Simulation summary

## PtZrSe₄, atomically thin sheet
DFT-HSE06 results
CBM depth below vacuum: 4.80 eV